DFT results

r²SCAN gives Na2CdSnTe4 [I-4] (on the lattice of Na2ZnSnTe4) an average nearest-neighbour interatomic distance of 2.823 Å and an average nearest-neighbor distance at the 4-coordinate Cd site of 2.795 Å.
MACE-MPA-0 (machine-learned potential) predicts that Ca2AuGa3 [Cm] (-2.4% uniaxial strain along [001], other dimensions held) has a lowest zone-center optical phonon frequency (negative if imaginary) of 60.27 cm^-1.
vdW-DF3-opt1 gives orthorhombic AgRb2F3 [Immm] a calculated smallest direct gap of 2.075 eV.
r²SCAN predicts that orthorhombic W3Ta2Mo [Amm2] has an electron-phonon coupling constant λ of 0.195 and an electronic mean free path at room temperature of 22.23 nm.
HSE06 predicts that monoclinic MgCd3SSe3 [Pm] has a formation energy from the elements of -0.92 eV per atom.
In the lab, Mg2SiO4 (forsterite) shows a refractive index of 1.67 (at 589 nm, single value for birefringent crystal). r²SCAN predicts that orthorhombic dimagnesium silicate [Cmc2_1] has a lowest zone-center optical phonon frequency (negative if imaginary) of 104.4 cm^-1, an average high-frequency dielectric constant of 3.085 and a n∞ (orientational average) of 1.756.
r²SCAN gives KCdP [P-6m2] a V/N of 28.2 Å^3/atom.
HSE06+D3(BJ) gives BiSb3Te6 [Cm] (remark: doubtful: it includes the strain energy of another functional's geometry) an enthalpy of mixing ΔH_mix from the R3m end members Bi2Te3 and Sb2Te3 of 0.868 meV/atom.
GGA-PBEsol predicts that orthorhombic FeRuO3 [Amm2] (remark: not the ground state) has a lowest zone-center optical phonon frequency (negative if imaginary) of 132.6 cm^-1.
rMS-RPBEl predicts that monoclinic GaSc5N6 [P2/m] has a CBM effective mass of 0.27 m_e.
GFN1-xTB (tight binding) predicts that In2AlP2As [I-4m2] (-1.6% biaxial strain in the (001) plane) has a V/N of 24.5 Å^3/atom.
MS0 predicts that monoclinic InTl2KF4 [Pm] (remark: doubtful: the cell and its end members may not have kept one structure) has an enthalpy of mixing ΔH_mix from the Pm end members KTl3F4 and KIn3F4 of -5.635 meV/atom.
PET-MAD-S 1.6 (machine-learned potential) predicts that Hg3ZnTe4 [I-42m] has a shear modulus (VRH average) of 15.10 GPa, a polycrystalline Young's modulus (Hill) of 40.38 GPa, a C11 of 53.13 GPa, a C12 of 35.41 GPa, a C13 of 35.85 GPa and a C33 of 52.16 GPa.
LDA predicts that trigonal Ag2LaSrAs2 [P-3m1] (remark: doubtful: it includes the strain energy of another functional's geometry) has a formation energy from the elements of -0.81 eV per atom.
MACE-MPA-0 (machine-learned potential) gives tetragonal SnZn4SiO8 [I-4] a V/N of 12.9 Å^3/atom.
HSE06 predicts that NaGeO6I [P312] (-3% biaxial strain in the (0001) plane, other dimensions held) (remark: without LO-TO splitting) has a highest-frequency Γ mode without LO–TO splitting of 770 cm^-1.